First-principles data

amorphous multicomponent oxide with In, Ga and Zn cations in a mole ratio of 5:1:6, O atom (bonded to 3 In and 1 Zn; 3.88 Å from the defect) at an O vacancy holding one H (charge +1; as H on metal; the missing O was bonded to 4 In; nearest metals In at 1.9 Å, In at 2.3 Å, In at 2.3 Å, In at 2.4 Å and In at 3.8 Å) | DFT (r2SCAN) (remark: such values missed their lab check; a learned potential made the glass) | quadrupole coupling C_Q of ¹⁷O: -0.55 MHz | field-gradient asymmetry η: 0.86